Compound, Space group, System, Method, Result, measured
TiCr2SiC4, P3m1, -, optPBE-vdW, cell volume per atom 11.1 Å³ per atom, -
In2PSb, I-42d, -, r²SCAN, calculated electronic band gap 0.42 eV, -
MgZn4S4Te, R3m, -, MACE-MPA-0 (machine-learned potential), cell volume per atom 22.5 Å³ per atom, -
Hf3N4V, P-6m2, on the lattice of Hf3NbN4, PBEsol, "near-Fermi-level density of states (DOS, window half-width ≈ 0.2 eV) 0.530 states/eV per atom", -
L12 Pt3Sn, Pm-3m, -, HISS+SOC, "near-Fermi-level density of states (DOS, window half-width ≈ 0.2 eV) 0.260 states/eV per atom; mean Fermi speed 2.891 10⁵ m/s", -
HfSn2, I4/mcm, -, HSE06, heat of formation -0.15 eV per atom, -
ClIMgO2PbSr, Cm, -, MGGAC, m_e* 0.66 m_e, -
CoRuTa, P6_3/mmc, at 9 GPa, r2SCAN+rVV10, calculated electronic band gap 0.00 eV, -
ordered Zr0.5Ti0.5Te2, C2/m, +1.2% uniaxial strain along [100], rVV10, cell volume per atom 29.9 Å³ per atom, -
Ni2Al2Ge, P-3m1, -, BEEF-vdW, heat of formation -0.43 eV per atom, -
Ca2InPd2, Immm, on the lattice of Ca2Pd2Ag, r²SCAN, "near-Fermi-level density of states (DOS, window half-width ≈ 0.2 eV) 0.541 states/eV per atom; orientationally averaged unscreened plasma frequency 5.241 eV; product of resistivity and electron mean free path, averaged over directions 12.56 10⁻¹⁶ Ω m²", -
ordered Hf0.25Ti0.75Zn, I4/mmm, -, PBEsol+SOC, calculated electronic band gap 0.00 eV, -
AsGeNa, P6_3mc, -, r²SCAN, m_e* 0.25 m_e, -
HfSnTe6Zr, P312, -, r2SCAN+D3(BJ), ρ 6.725 g/cm³; mean nearest-neighbour (NN) spacing 2.896 Å; cell parameter a 7.035 Å; lattice parameter c 6.648 Å; mean Te-site bond distance (CN = 3) 2.927 Å, -
2H-tin disulfide, P-3m1, +0.8% biaxial strain in the (10-10) plane, HSE06+D3, lattice parameter c 6.125 Å; ρ 4.276 g/cm³; mean nearest-neighbour (NN) spacing 2.551 Å; shortest Sn–neighbor distance in the first coordination shell 2.551 Å; distance from Sn to its farthest first-shell neighbor 2.565 Å; lattice strain perpendicular to the (10-10) planes -0.240 %, "unstrained SnS2 (P-3m1): density = 4.5 g/cm³ (288 to 298 K); unstrained SnS2 (hexagonal, P-3m1): a = 3.651, c = 5.904 Å (single crystal, halogen-free vapor transport, slightly sulfur deficient, X-ray diffraction)"
Br4K2NaRb, P2/m, -, HSE06, calculated electronic band gap 5.27 eV, -